First-principles data

Ag5Cu4 (space group #12), magnesium-on-silver substitution (site 2 of 3), 1 in 20 / BEEF-vdW (remark: doubtful: it includes the strain energy of another functional's geometry) / substitution energy -0.58 eV
CaMgGe (space group #129), antimony-on-germanium substitution, 1 in 8 / HSEsol / calculated widest gap near the Fermi level 0.594 eV / calculated gap between filled and empty levels 0.000 eV
La2Ta2O5Se2(101) surface (space group #139), 12.0 Å film / GGA-PBEsol / work function 2.46 eV
CoNi4(100) surface (space group #87), 8.2 Å film / HISS (remark: doubtful: it includes the strain energy of another functional's geometry) / surface energy 1.16 J/m²
Ga2Al3N5 (space group I4/mmm), (001) surface, 10.3 Å film / BLYP (remark: doubtful: it includes the strain energy of another functional's geometry) / surface energy 0.83 J/m²
Mg5PdZn2 (space group #69), silver-on-palladium substitution, 1 in 4 / r²SCAN (remark: doubtful) / density of states within about 0.4 eV of the Fermi level 0.293 states/eV per atom
La4YCu5 (space group P4/mmm), K substituting for La (14-fold site), 25% K / r²SCAN / density of states within about 0.4 eV of the Fermi level 0.838 states/eV per atom
V5MnFe4 (space group P4/mmm), (110) surface, 8.0 Å film / GGA-PBEsol / mean distance to the nearest neighbour 2.352 Å / distance between the film's outermost nuclei 6.149 Å / shortest distance between two atoms 2.232 Å
Sr2InAs2 (space group #9), neutral arsenic antisite on the indium site, 30-atom cell / HSE / density of states within about 0.4 eV of the Fermi level 0.094 states/eV per atom
YAuO (space group P4/nmm), (100) surface, 5.7 Å film / r²SCAN / surface energy 1.12 J/m²
In5GaAl3As9 (space group #1), far pair / r²SCAN+D4 / calculated widest gap near the Fermi level 0.840 eV / calculated gap between filled and empty levels 0.840 eV
Cd2SeTe (space group P4/nmm), (100) surface, 6.2 Å film / SCAN+rVV10 / density of states within about 0.2 eV of the Fermi level 0.307 states/eV per atom
Pb3S2Se (space group #11) / PET-MAD-S 1.6 (machine-learned potential) / volume 27.7 Å³ per atom
CaAg2GaS4 (space group I-42m) / MACE-MPA-0 (machine-learned potential) / shear modulus (Hill average) 19.18 GPa / Young's modulus (Hill average) 51.35 GPa / elastic constant C11 98.38 GPa / elastic constant C12 54.98 GPa / elastic constant C13 27.77 GPa / elastic constant C33 73.01 GPa
Ru4CoAl5 (space group #123) / r²SCAN / lattice constant a 2.958 Å / lattice constant c 14.77 Å / density 7.689 g/cm³ / mean distance to the nearest neighbour 2.554 Å / shortest distance between two atoms 2.519 Å
NbW2Mo (space group Fm-3m) / PET-OMAD-S (machine-learned potential) / formation energy -0.03 eV per atom